Q: What does GFN1-xTB (tight binding) give for zinc-blende Si₀.₅Ge₀.₅ (space group #216)?
A: The bulk modulus is 76 GPa.

Q: What does rev-vdW-DF2 give for a sheet of CuSnO2 (space group P4mm) (2 layers)?
A: The cleavage energy Ecl is 0.26 J/m².

Experimentally, HfO2 (phase not stated) has an electron affinity of 2.7 eV.
Task: estimate the DFT-PBEsol result for the (100) surface of HfO2 (space group Pca21) (5.2 Å film).
Answer: CBM depth below vacuum 1.79 eV

Task: estimate the DFT-PBE result for the O4 Te1 Zn1(100) surface (space group #62) (thickness t = 4.9 Å).
Answer: surface formation energy 1.30 J/m²

Q: What does SevenNet-l3i5 (machine-learned potential) give for the scandium oxide(0001) surface (space group #167) (thickness t = 9.4 Å)?
A: The surface formation energy is 1.31 J/m².

Q: What does optB86b-vdW give for W3MoTeSe7 (space group Pm) (remark: doubtful: it includes the strain energy of another functional's geometry)?
A: The energy relative to the composition-weighted average of W₃MoTe₈ and W₃MoSe₈ in their Pm forms is -3.705 meV atom⁻¹.

Task: estimate the PW91 result for neutral V_N in ordered Ti₀.₅Zr₀.₅N (space group #166) (28 atoms per supercell, pure elements as reference) (remark: doubtful: it includes the strain energy of another functional's geometry).
Answer: defect formation energy 3.34 eV

Q: What does DFT-PBEsol give for a neutral Ti-on-Ge antisite (next to 4 Hf, 2 Si and 3 Ti) in HfTiSiGe (space group P1) (32-atom cell, from the pure elements)?
A: The defect formation energy is 2.43 eV.

Task: estimate the DFT-PBE result for ordered Hf₀.₅Zr₀.₅Si (space group #11).
Answer: minimum atomic pair distance r_min 2.472 angstrom

Q: What does MACE-MPA-0 (machine-learned potential) give for the Al1 Cu1 Ni1(110) surface (space group #107) (thickness t = 10.3 Å)?
A: The surface formation energy is 1.41 J/m².

Task: estimate the HSE06@PBE result for Mg2 S1 Te2 Zn1 (space group #156).
Answer: calculated lowest direct band-gap energy E_dir 1.291 eV

Q: What does rSCAN give for a sheet of ZrSSe (space group P-3m1) (3 layers) (remark: doubtful)?
A: The ionisation energy is 6.17 eV.